Relaxed structures from a DFT study of Re on Ti's site at the top of the slip by 1/3[-12-10] on (10-10) in Ti (P63/mmc)

They can include metastable forms and reference structures, such as a clean host or a free molecule. Learned potentials proposed many of the starting structures, and made any amorphous part.

A guest at one site (ReTi143, net moment 1.7 μB), relaxed in r2SCAN with the slip held:
144
Lattice="5.8718 -9.2776 0 5.8718 9.2776 0 0.4404 0 23.0666" pbc="T T T"
Ti 5.869 -5.799 0.784
Ti 2.936 -1.158 0.779
Ti 5.876 -1.161 0.78
Ti 8.808 -1.161 0.779
Ti 2.937 3.479 0.782
Ti 5.866 3.479 0.786
Ti 8.806 3.479 0.78
Ti 5.876 8.119 0.78
Ti 4.403 -3.474 1.651
Ti 7.342 -3.486 1.656
Ti 1.47 1.166 1.656
Ti 4.403 1.158 1.654
Ti 7.34 1.161 1.651
Ti 10.275 1.155 1.651
Ti 4.403 5.8 1.654
Ti 7.34 5.798 1.651
Ti 4.394 -5.799 3.314
Ti 7.334 -5.799 3.347
Ti 1.479 -1.161 3.32
Ti 4.412 -1.151 3.331
Ti 7.351 -1.159 3.32
Ti 10.284 -1.168 3.331
Ti 4.387 3.479 3.33
Ti 7.333 3.479 3.329
Ti 5.87 -8.115 4.206
Ti 2.944 -3.474 4.216
Ti 5.87 -3.482 4.206
Ti 8.798 -3.487 4.225
Ti 2.926 1.167 4.225
Ti 5.876 1.166 4.213
Ti 8.816 1.155 4.216
Ti 5.876 5.792 4.213
Ti 5.836 -5.799 5.848
Ti 5.909 -1.187 5.842
Ti 8.765 3.479 5.844
Ti 5.909 8.145 5.842
Ti 2.956 -1.159 5.862
Ti 8.828 -1.161 5.862
Ti 2.944 3.479 5.907
Ti 5.827 3.479 5.881
Ti 4.392 -3.501 6.798
Ti 7.341 -3.539 6.83
Ti 4.43 1.121 6.768
Ti 1.469 1.22 6.83
Ti 7.325 1.156 6.762
Ti 10.264 1.181 6.798
Ti 4.43 5.837 6.768
Ti 7.325 5.803 6.762
Re 6.901 -5.799 8.284
Ti 1.607 -1.153 8.311
Ti 7.479 -1.167 8.311
Ti 7.323 3.479 8.337
Ti 4.353 -5.799 8.38
Ti 4.584 -1.186 8.362
Ti 10.456 -1.133 8.362
Ti 4.271 3.479 8.354
Ti 8.815 -3.432 9.28
Ti 2.943 1.113 9.28
Ti 5.92 -8.011 9.431
Ti 5.92 -3.586 9.431
Ti 2.91 -3.484 9.361
Ti 5.843 1.203 9.397
Ti 8.782 1.164 9.361
Ti 5.843 5.755 9.397
Ti 7.764 -5.799 10.788
Ti 1.874 -1.16 10.968
Ti 7.746 -1.16 10.968
Ti 10.703 -1.193 11.025
Ti 4.831 -1.126 11.025
Ti 7.799 3.479 10.993
Ti 4.88 -5.799 11.054
Ti 4.899 3.479 11.062
Ti 3.38 -3.479 12.032
Ti 9.22 -3.511 11.978
Ti 3.349 1.191 11.978
Ti 9.252 1.16 12.032
Ti 6.316 -8.115 12.083
Ti 6.316 -3.482 12.083
Ti 6.332 1.165 12.06
Ti 6.332 5.793 12.06
Ti 6.338 -5.799 13.621
Ti 6.312 -1.154 13.611
Ti 9.239 -1.171 13.579
Ti 3.367 -1.148 13.579
Ti 3.35 3.479 13.597
Ti 6.329 3.479 13.642
Ti 9.25 3.479 13.617
Ti 6.312 8.112 13.611
Ti 4.843 -3.483 14.546
Ti 7.783 -3.476 14.544
Ti 1.911 1.157 14.544
Ti 4.837 1.168 14.52
Ti 10.715 1.163 14.546
Ti 4.837 5.79 14.52
Ti 7.786 1.158 14.551
Ti 7.786 5.8 14.551
Ti 4.848 -5.799 16.188
Ti 7.783 -5.799 16.184
Ti 1.912 -1.159 16.18
Ti 4.838 -1.153 16.166
Ti 7.784 -1.161 16.18
Ti 10.709 -1.166 16.166
Ti 4.836 3.479 16.177
Ti 7.788 3.479 16.192
Ti 6.311 -8.121 17.072
Ti 3.379 -3.478 17.078
Ti 6.311 -3.476 17.072
Ti 9.25 -3.48 17.074
Ti 3.378 1.16 17.074
Ti 6.31 1.161 17.062
Ti 9.251 1.159 17.078
Ti 6.31 5.797 17.062
Ti 6.314 -5.799 18.747
Ti 3.378 -1.159 18.744
Ti 6.31 -1.157 18.741
Ti 9.25 -1.16 18.744
Ti 3.376 3.479 18.748
Ti 6.31 3.479 18.744
Ti 6.31 8.115 18.741
Ti 9.25 3.479 18.751
Ti 4.846 -3.479 19.62
Ti 7.78 -3.478 19.617
Ti 1.908 1.159 19.617
Ti 4.844 1.16 19.618
Ti 7.779 1.161 19.616
Ti 10.718 1.159 19.62
Ti 4.844 5.799 19.618
Ti 7.779 5.798 19.616
Ti 4.845 -5.799 21.303
Ti 7.779 -5.799 21.302
Ti 1.908 -1.161 21.297
Ti 4.846 -1.159 21.3
Ti 7.78 -1.159 21.297
Ti 10.717 -1.161 21.3
Ti 4.844 3.479 21.3
Ti 7.779 3.479 21.302
Ti 6.314 -8.118 22.167
Ti 3.376 -3.478 22.163
Ti 6.314 -3.479 22.167
Ti 9.248 -3.48 22.165
Ti 3.376 1.161 22.165
Ti 6.311 1.161 22.166
Ti 9.248 1.158 22.163
Ti 6.311 5.798 22.166

A guest at one site (ReTi143, net moment 0.1 μB), relaxed in r2SCAN with the slip held:
144
Lattice="5.8718 -9.2776 0 5.8718 9.2776 0 0.4404 0 23.0666" pbc="T T T"
Re 3.165 3.479 0.567
Ti 5.955 -5.799 0.725
Ti 2.885 -1.157 0.787
Ti 8.757 -1.162 0.787
Ti 5.813 -1.137 0.786
Ti 5.808 3.479 0.788
Ti 8.777 3.479 0.77
Ti 5.813 8.095 0.786
Ti 4.436 -3.504 1.628
Ti 7.38 -3.466 1.616
Ti 1.509 1.147 1.616
Ti 10.308 1.185 1.628
Ti 4.337 1.181 1.676
Ti 7.334 1.171 1.655
Ti 4.337 5.777 1.676
Ti 7.334 5.787 1.655
Ti 7.456 -5.799 3.205
Ti 4.419 -5.799 3.295
Ti 1.445 -1.157 3.318
Ti 4.384 -1.178 3.317
Ti 7.317 -1.163 3.318
Ti 10.256 -1.142 3.317
Ti 7.32 3.479 3.325
Ti 4.377 3.479 3.36
Ti 5.889 -8.089 4.188
Ti 2.936 -3.49 4.191
Ti 5.889 -3.508 4.188
Ti 5.865 1.155 4.2
Ti 8.808 1.17 4.191
Ti 5.865 5.803 4.2
Ti 8.797 -3.451 4.258
Ti 2.925 1.132 4.258
Ti 5.908 -5.799 5.825
Ti 5.865 -1.167 5.833
Ti 2.913 3.479 5.832
Ti 5.865 3.479 5.839
Ti 8.823 3.479 5.832
Ti 5.865 8.125 5.833
Ti 2.932 -1.178 5.856
Ti 8.804 -1.142 5.856
Ti 4.411 -3.489 6.763
Ti 7.337 -3.468 6.798
Ti 1.466 1.149 6.798
Ti 4.401 1.161 6.782
Ti 7.338 1.166 6.763
Ti 10.283 1.169 6.763
Ti 4.401 5.797 6.782
Ti 7.338 5.792 6.763
Ti 4.413 -5.799 8.337
Ti 7.341 -5.799 8.336
Ti 1.462 -1.17 8.348
Ti 4.406 -1.169 8.339
Ti 10.278 -1.15 8.339
Ti 7.334 -1.15 8.348
Ti 4.398 3.479 8.34
Ti 7.342 3.479 8.338
Ti 5.872 -8.119 9.394
Ti 2.933 -3.485 9.378
Ti 5.872 -3.478 9.394
Ti 8.811 -3.474 9.392
Ti 2.939 1.155 9.392
Ti 5.87 1.166 9.379
Ti 8.805 1.165 9.378
Ti 5.87 5.793 9.379
Ti 4.847 -5.799 11.009
Ti 7.78 -5.799 11.01
Ti 1.91 -1.165 11.013
Ti 4.843 -1.158 11.006
Ti 7.782 -1.154 11.013
Ti 10.715 -1.161 11.006
Ti 4.842 3.479 11.006
Ti 7.78 3.479 11.008
Ti 3.38 -3.481 12.048
Ti 6.311 1.16 12.047
Ti 9.252 1.161 12.048
Ti 6.311 5.798 12.047
Ti 6.312 -8.119 12.055
Ti 6.312 -3.478 12.055
Ti 9.246 -3.479 12.053
Ti 3.374 1.16 12.053
Ti 6.313 -5.799 13.62
Ti 3.377 -1.162 13.618
Ti 6.311 -1.158 13.621
Ti 9.249 -1.157 13.618
Ti 3.376 3.479 13.621
Ti 6.311 3.479 13.618
Ti 9.25 3.479 13.62
Ti 6.311 8.116 13.621
Ti 4.843 1.159 14.549
Ti 7.78 1.159 14.547
Ti 4.843 5.799 14.549
Ti 7.78 5.799 14.547
Ti 4.845 -3.48 14.553
Ti 7.78 -3.479 14.55
Ti 1.909 1.159 14.55
Ti 10.717 1.161 14.553
Ti 4.845 -5.799 16.194
Ti 7.778 -5.799 16.186
Ti 1.909 -1.159 16.187
Ti 4.842 -1.158 16.188
Ti 7.781 -1.161 16.187
Ti 10.714 -1.162 16.188
Ti 4.847 3.479 16.187
Ti 7.78 3.479 16.187
Ti 6.311 -8.118 17.081
Ti 3.377 -3.481 17.076
Ti 6.311 -3.479 17.081
Ti 9.246 -3.482 17.079
Ti 3.374 1.162 17.079
Ti 6.315 1.156 17.074
Ti 9.248 1.162 17.076
Ti 6.315 5.803 17.074
Ti 3.374 -1.168 18.745
Ti 9.246 -1.151 18.745
Ti 6.309 3.479 18.738
Ti 6.325 -5.799 18.76
Ti 6.311 -1.167 18.755
Ti 3.374 3.479 18.758
Ti 9.249 3.479 18.755
Ti 6.311 8.126 18.755
Ti 4.844 -3.487 19.626
Ti 7.796 -3.478 19.623
Ti 1.924 1.159 19.623
Ti 4.84 1.153 19.604
Ti 7.769 1.162 19.624
Ti 10.716 1.168 19.626
Ti 4.84 5.805 19.604
Ti 7.769 5.796 19.624
Ti 4.861 -5.799 21.334
Ti 7.761 -5.799 21.316
Ti 1.904 -1.164 21.304
Ti 7.776 -1.155 21.304
Ti 10.706 -1.181 21.292
Ti 4.835 -1.139 21.292
Ti 4.858 3.479 21.259
Ti 7.796 3.479 21.311
Ti 6.295 -8.157 22.144
Ti 6.295 -3.44 22.144
Ti 3.384 -3.473 22.152
Ti 9.249 -3.509 22.2
Ti 3.377 1.189 22.2
Ti 6.321 1.185 22.168
Ti 9.256 1.154 22.152
Ti 6.321 5.774 22.168

A guest at one site (ReTi143, net moment 0.1 μB), relaxed in r2SCAN with the slip held:
144
Lattice="5.8718 -9.2776 0 5.8718 9.2776 0 0.4404 0 23.0666" pbc="T T T"
Ti 2.861 3.479 0.747
Ti 5.941 -5.799 0.755
Ti 2.939 -1.176 0.779
Ti 5.872 -1.143 0.778
Ti 8.81 -1.144 0.779
Ti 5.849 3.479 0.766
Ti 8.831 3.479 0.767
Ti 5.872 8.101 0.778
Ti 4.418 -3.491 1.636
Ti 4.389 1.173 1.635
Ti 7.34 1.174 1.625
Ti 10.29 1.172 1.636
Ti 4.389 5.785 1.635
Ti 7.34 5.784 1.625
Ti 7.34 -3.451 1.701
Ti 1.468 1.132 1.701
Ti 4.425 -5.799 3.308
Ti 7.34 -5.799 3.318
Ti 1.468 -1.179 3.33
Ti 4.404 -1.16 3.308
Ti 10.276 -1.16 3.308
Ti 7.34 -1.14 3.33
Ti 4.381 3.479 3.306
Ti 7.339 3.479 3.302
Ti 5.872 -8.122 4.225
Ti 2.94 -3.486 4.196
Ti 5.872 -3.475 4.225
Ti 8.808 -3.475 4.226
Ti 2.936 1.155 4.226
Ti 5.867 1.167 4.195
Ti 8.812 1.167 4.196
Ti 5.867 5.791 4.195
Ti 5.874 -5.799 5.849
Ti 2.94 -1.168 5.846
Ti 5.869 -1.152 5.846
Ti 8.812 -1.151 5.846
Ti 2.933 3.479 5.848
Ti 5.868 3.479 5.834
Ti 8.811 3.479 5.836
Ti 5.869 8.11 5.846
Ti 4.404 -3.481 6.778
Ti 7.34 -3.475 6.782
Ti 1.468 1.155 6.782
Ti 4.404 1.16 6.779
Ti 7.339 1.164 6.767
Ti 10.276 1.161 6.778
Ti 4.404 5.798 6.779
Ti 7.339 5.795 6.767
Ti 4.402 -5.799 8.346
Ti 7.34 -5.799 8.346
Ti 1.468 -1.165 8.342
Ti 4.404 -1.16 8.345
Ti 7.34 -1.154 8.342
Ti 10.276 -1.16 8.345
Ti 4.406 3.479 8.342
Ti 7.338 3.479 8.337
Ti 5.871 -8.118 9.387
Ti 2.933 -3.48 9.382
Ti 5.871 -3.479 9.387
Ti 8.809 -3.479 9.387
Ti 2.937 1.16 9.387
Ti 5.874 1.16 9.388
Ti 8.805 1.16 9.382
Ti 5.874 5.798 9.388
Ti 4.847 -5.799 11.013
Ti 7.781 -5.799 11.011
Ti 1.907 -1.164 11.006
Ti 4.845 -1.16 11.012
Ti 7.779 -1.155 11.006
Ti 10.717 -1.16 11.012
Ti 4.843 3.479 11.008
Ti 7.779 3.479 11.005
Ti 6.315 -8.119 12.049
Ti 3.377 -3.48 12.049
Ti 6.315 -3.478 12.049
Ti 9.247 -3.477 12.05
Ti 3.375 1.158 12.05
Ti 9.249 1.161 12.049
Ti 6.311 1.161 12.053
Ti 6.311 5.797 12.053
Ti 6.311 -5.799 13.615
Ti 3.375 -1.159 13.619
Ti 6.314 -1.162 13.619
Ti 9.247 -1.16 13.619
Ti 3.38 3.479 13.614
Ti 6.312 3.479 13.624
Ti 9.247 3.479 13.623
Ti 6.314 8.12 13.619
Ti 4.842 -3.478 14.548
Ti 7.78 1.164 14.549
Ti 10.713 1.158 14.548
Ti 7.78 5.794 14.549
Ti 7.781 -3.479 14.551
Ti 1.909 1.159 14.551
Ti 4.847 1.158 14.55
Ti 4.847 5.8 14.55
Ti 4.858 -5.799 16.184
Ti 7.781 -5.799 16.19
Ti 1.908 -1.176 16.182
Ti 4.844 -1.16 16.19
Ti 10.716 -1.16 16.19
Ti 7.78 -1.144 16.182
Ti 4.83 3.479 16.185
Ti 7.78 3.479 16.2
Ti 6.326 -8.127 17.066
Ti 3.388 -3.489 17.084
Ti 6.326 -3.47 17.066
Ti 9.234 -3.47 17.068
Ti 3.362 1.15 17.068
Ti 6.301 1.17 17.085
Ti 9.26 1.169 17.084
Ti 6.301 5.788 17.085
Ti 6.3 -5.799 18.707
Ti 3.376 -1.154 18.746
Ti 6.314 -1.167 18.744
Ti 9.247 -1.165 18.746
Ti 3.389 3.479 18.711
Ti 6.314 8.125 18.744
Ti 6.304 3.479 18.787
Ti 9.253 3.479 18.785
Ti 4.835 -3.473 19.611
Ti 4.854 1.149 19.611
Ti 7.78 1.15 19.601
Ti 10.707 1.153 19.611
Ti 4.854 5.809 19.611
Ti 7.78 5.808 19.601
Ti 7.78 -3.503 19.66
Ti 1.908 1.184 19.66
Re 7.767 -5.799 21.051
Ti 4.981 -5.799 21.275
Ti 1.911 -1.169 21.313
Ti 4.848 -1.161 21.311
Ti 7.783 -1.15 21.313
Ti 10.72 -1.158 21.311
Ti 4.705 3.479 21.272
Ti 7.782 3.479 21.282
Ti 6.284 1.193 22.15
Ti 6.284 5.765 22.15
Ti 6.376 -8.133 22.183
Ti 3.403 -3.512 22.151
Ti 6.376 -3.464 22.183
Ti 9.186 -3.461 22.181
Ti 3.314 1.142 22.181
Ti 9.275 1.192 22.151

A guest at one site (ReTi143), relaxed in r2SCAN with the slip held:
144
Lattice="5.8718 -9.2776 0 5.8718 9.2776 0 0.4404 0 23.0666" pbc="T T T"
Ti 5.82 -5.799 0.742
Ti 5.928 3.479 0.743
Ti 5.872 -1.16 0.781
Ti 8.808 -1.175 0.753
Ti 2.936 -1.145 0.753
Ti 8.809 3.479 0.782
Ti 5.872 8.118 0.781
Re 2.934 3.479 1.156
Ti 4.402 -3.468 1.647
Ti 7.35 -3.529 1.571
Ti 7.342 1.148 1.648
Ti 10.274 1.148 1.647
Ti 1.478 1.21 1.571
Ti 4.394 1.211 1.569
Ti 4.394 5.747 1.569
Ti 7.342 5.81 1.648
Ti 4.4 -5.799 3.302
Ti 7.311 -5.799 3.326
Ti 7.345 -1.184 3.305
Ti 10.27 -1.185 3.304
Ti 1.473 -1.136 3.305
Ti 4.398 -1.135 3.304
Ti 4.432 3.479 3.325
Ti 7.345 3.479 3.302
Ti 5.856 -8.125 4.186
Ti 2.936 -3.472 4.195
Ti 5.856 -3.472 4.186
Ti 8.808 -3.513 4.162
Ti 2.936 1.194 4.162
Ti 5.887 1.153 4.186
Ti 8.808 1.153 4.195
Ti 5.887 5.805 4.186
Ti 5.852 -5.799 5.837
Ti 5.872 -1.159 5.837
Ti 8.808 -1.175 5.82
Ti 2.936 -1.144 5.82
Ti 2.936 3.479 5.837
Ti 5.891 3.479 5.838
Ti 8.808 3.479 5.842
Ti 5.872 8.118 5.837
Ti 7.339 -3.484 6.747
Ti 1.467 1.165 6.747
Ti 4.405 1.166 6.748
Ti 4.405 5.792 6.748
Ti 4.4 -3.472 6.768
Ti 7.343 1.154 6.768
Ti 10.272 1.153 6.768
Ti 7.343 5.804 6.768
Ti 4.402 -5.799 8.338
Ti 7.336 -5.799 8.337
Ti 1.472 -1.153 8.332
Ti 4.402 -1.151 8.332
Ti 7.344 -1.166 8.332
Ti 10.273 -1.168 8.332
Ti 4.407 3.479 8.34
Ti 7.34 3.479 8.341
Ti 5.872 -8.121 9.376
Ti 2.939 -3.476 9.385
Ti 5.872 -3.476 9.376
Ti 8.805 -3.485 9.374
Ti 2.934 1.165 9.374
Ti 5.871 1.157 9.379
Ti 8.81 1.157 9.385
Ti 5.871 5.802 9.379
Ti 4.843 -5.799 11.007
Ti 7.781 -5.799 11.005
Ti 1.907 -1.155 11.004
Ti 4.843 -1.16 11.005
Ti 7.779 -1.164 11.004
Ti 10.715 -1.16 11.005
Ti 4.847 3.479 11.009
Ti 7.782 3.479 11.011
Ti 6.312 -8.118 12.051
Ti 3.375 -3.479 12.054
Ti 6.312 -3.479 12.051
Ti 9.249 -3.481 12.052
Ti 3.377 1.162 12.052
Ti 6.313 1.159 12.053
Ti 9.246 1.16 12.054
Ti 6.313 5.8 12.053
Ti 6.313 -5.799 13.624
Ti 3.376 -1.158 13.621
Ti 6.312 -1.16 13.623
Ti 9.248 -1.162 13.621
Ti 3.376 3.479 13.631
Ti 6.312 3.479 13.625
Ti 9.248 3.479 13.63
Ti 6.312 8.118 13.623
Ti 4.846 -3.478 14.553
Ti 7.78 -3.482 14.56
Ti 1.908 1.162 14.56
Ti 4.845 1.163 14.561
Ti 7.778 1.159 14.555
Ti 10.718 1.159 14.553
Ti 4.845 5.795 14.561
Ti 7.778 5.799 14.555
Ti 4.851 -5.799 16.199
Ti 7.779 -5.799 16.211
Ti 1.911 -1.162 16.196
Ti 4.842 -1.162 16.195
Ti 7.782 -1.158 16.196
Ti 10.714 -1.158 16.195
Ti 4.846 3.479 16.213
Ti 7.773 3.479 16.2
Ti 6.32 -8.119 17.089
Ti 3.377 -3.479 17.076
Ti 6.32 -3.478 17.089
Ti 9.248 -3.496 17.092
Ti 3.376 1.176 17.092
Ti 6.304 1.158 17.09
Ti 9.249 1.159 17.076
Ti 6.304 5.8 17.09
Ti 9.248 -1.191 18.743
Ti 3.377 -1.128 18.743
Ti 6.304 -5.799 18.779
Ti 6.312 -1.16 18.774
Ti 3.376 3.479 18.807
Ti 6.321 3.479 18.78
Ti 9.248 3.479 18.76
Ti 6.312 8.118 18.774
Ti 4.827 -3.462 19.602
Ti 7.798 1.142 19.602
Ti 10.699 1.142 19.602
Ti 7.798 5.816 19.602
Ti 7.775 -3.516 19.653
Ti 1.903 1.197 19.653
Ti 4.849 1.198 19.654
Ti 4.849 5.76 19.654
Ti 4.87 -5.799 21.275
Ti 7.8 -1.174 21.296
Ti 10.697 -1.174 21.296
Ti 1.928 -1.146 21.296
Ti 4.825 -1.145 21.296
Ti 7.755 3.479 21.275
Ti 7.809 -5.799 21.491
Ti 4.814 3.479 21.497
Ti 6.266 -8.147 22.13
Ti 3.377 -3.503 22.148
Ti 6.266 -3.45 22.13
Ti 6.359 1.131 22.13
Ti 9.248 1.183 22.148
Ti 6.359 5.827 22.13
Ti 9.247 -3.472 22.202
Ti 3.375 1.153 22.202

A guest at one site (ReTi143, net moment 0.1 μB), relaxed in r2SCAN with the slip held:
144
Lattice="5.8718 -9.2776 0 5.8718 9.2776 0 0.4404 0 23.0666" pbc="T T T"
Ti 5.87 -5.792 0.751
Ti 2.937 -1.163 0.755
Ti 5.868 -1.152 0.781
Ti 8.813 -1.152 0.782
Ti 2.937 3.482 0.755
Ti 5.868 3.471 0.781
Ti 8.813 3.472 0.782
Ti 5.87 8.112 0.751
Ti 4.404 -3.478 1.647
Ti 7.339 -3.457 1.625
Ti 1.463 1.16 1.63
Ti 4.387 1.16 1.648
Ti 4.404 5.798 1.647
Ti 7.339 5.777 1.625
Ti 7.342 1.16 1.655
Ti 10.298 1.16 1.651
Ti 4.418 -5.809 3.321
Ti 7.336 -5.772 3.253
Ti 1.464 -1.186 3.253
Ti 4.394 -1.15 3.324
Ti 7.339 -1.143 3.335
Ti 10.289 -1.149 3.321
Ti 4.394 3.469 3.324
Ti 7.339 3.463 3.335
Ti 5.941 -8.118 4.225
Ti 2.931 -3.497 4.192
Ti 5.873 -3.462 4.198
Ti 8.802 -3.462 4.192
Ti 2.871 1.16 4.193
Ti 5.851 1.16 4.209
Ti 8.832 1.16 4.211
Ti 5.873 5.781 4.198
Ti 5.932 -5.781 5.82
Ti 2.866 -1.164 5.805
Ti 2.866 3.483 5.805
Ti 5.932 8.1 5.82
Ti 5.853 -1.124 5.867
Ti 8.837 -1.129 5.857
Ti 5.853 3.443 5.867
Ti 8.837 3.448 5.857
Ti 4.392 -3.475 6.734
Ti 4.392 5.795 6.734
Ti 7.348 -3.466 6.759
Ti 4.249 1.16 6.777
Ti 7.358 1.16 6.794
Ti 10.404 1.16 6.802
Ti 7.348 5.786 6.759
Re 1.484 1.16 7.005
Ti 4.423 -5.794 8.316
Ti 7.35 -5.82 8.329
Ti 4.367 -1.164 8.304
Ti 10.295 -1.164 8.316
Ti 1.478 -1.138 8.329
Ti 4.367 3.484 8.304
Ti 7.347 -1.164 8.396
Ti 7.347 3.484 8.396
Ti 5.851 -3.468 9.324
Ti 5.809 1.16 9.265
Ti 5.851 5.788 9.324
Ti 5.896 -8.118 9.401
Ti 2.949 -3.492 9.425
Ti 8.82 -3.467 9.425
Ti 8.843 1.16 9.4
Ti 2.957 1.16 9.476
Ti 4.823 -1.152 10.938
Ti 4.823 3.472 10.938
Ti 4.83 -5.785 10.964
Ti 7.785 -5.793 11.047
Ti 1.913 -1.165 11.047
Ti 10.702 -1.173 10.964
Ti 7.811 -1.159 11.07
Ti 7.811 3.478 11.07
Ti 6.294 -8.118 12.049
Ti 6.302 -3.47 12.009
Ti 6.304 1.16 11.974
Ti 6.302 5.789 12.009
Ti 3.387 -3.472 12.074
Ti 9.258 -3.486 12.074
Ti 3.376 1.16 12.089
Ti 9.275 1.16 12.065
Ti 6.305 -5.788 13.607
Ti 3.382 -1.162 13.631
Ti 6.298 -1.15 13.597
Ti 9.265 -1.157 13.631
Ti 3.382 3.482 13.631
Ti 6.298 3.47 13.597
Ti 9.265 3.477 13.631
Ti 6.305 8.108 13.607
Ti 4.848 -3.477 14.549
Ti 7.776 -3.472 14.533
Ti 1.903 1.16 14.544
Ti 4.848 1.16 14.541
Ti 7.777 1.16 14.522
Ti 4.848 5.796 14.549
Ti 7.776 5.791 14.533
Ti 10.722 1.16 14.56
Ti 4.848 -5.796 16.19
Ti 7.775 -5.795 16.176
Ti 1.904 -1.163 16.176
Ti 4.849 -1.157 16.185
Ti 7.776 -1.156 16.174
Ti 10.72 -1.162 16.19
Ti 4.849 3.477 16.185
Ti 7.776 3.476 16.174
Ti 6.315 -8.118 17.077
Ti 3.373 -3.48 17.063
Ti 6.315 -3.476 17.072
Ti 9.245 -3.479 17.063
Ti 3.374 1.16 17.064
Ti 6.315 1.16 17.07
Ti 9.245 1.16 17.064
Ti 6.315 5.796 17.072
Ti 6.314 -5.796 18.743
Ti 3.375 -1.16 18.738
Ti 6.314 -1.158 18.744
Ti 9.246 -1.159 18.741
Ti 3.375 3.479 18.738
Ti 6.314 3.477 18.744
Ti 9.246 3.479 18.741
Ti 6.314 8.116 18.743
Ti 4.843 -3.479 19.608
Ti 7.781 -3.475 19.612
Ti 1.909 1.16 19.612
Ti 4.845 1.16 19.608
Ti 7.781 1.16 19.615
Ti 10.715 1.16 19.609
Ti 4.843 5.798 19.608
Ti 7.781 5.795 19.612
Ti 4.845 -5.799 21.289
Ti 7.781 -5.794 21.29
Ti 1.909 -1.164 21.29
Ti 4.842 -1.158 21.29
Ti 7.781 -1.157 21.3
Ti 10.716 -1.159 21.289
Ti 4.842 3.478 21.29
Ti 7.781 3.476 21.3
Ti 6.312 -8.118 22.151
Ti 3.38 -3.487 22.155
Ti 6.308 -3.47 22.151
Ti 9.252 -3.472 22.155
Ti 3.376 1.16 22.153
Ti 6.31 1.16 22.16
Ti 9.251 1.16 22.162
Ti 6.308 5.79 22.151
